Computed values

A vacancy–F defect pair (VO–FO) in bromellite (BeO) (charge -1, atom: Be with 2 O at 1.80 Å and 4 Be at 2.11 to 2.21 Å, 1.1 Å from the defect) was studied in r2SCAN ΔSCF (remark: such values missed their lab check, which had only other elements; functionals differ on Be's initial-state shifts), where its initial-state component of the beryllium 1s XPS chemical shift, referenced to the defect-free host equals -1.84 eV and its ΔE_B(Be 1s) due to final-state effects (vs. the pristine host) equals -1.43 eV.
Within r2SCAN ΔSCF, a F–Be defect pair (FO–BeGa) in β-Ga2O3 (space group C2/m, No. 12) (charge 0, on the Ga site with 4 O at 1.84 to 1.87 Å and the O site with 3 Ga at 1.84 to 1.94 Å, atom: Be with 3 O at 1.57 to 1.61 Å, part of the defect) (remark: such values missed their lab check, which had only other elements; functionals differ on Be's initial-state shifts) is found to have an initial-state contribution to the Be 1s core-level shift relative to substitutional Be on the Ga site in charge state -1 of 0.47 eV and a final-state contribution to the Be 1s core-level shift relative to Be on the Ga site in charge state -1 of 0.22 eV.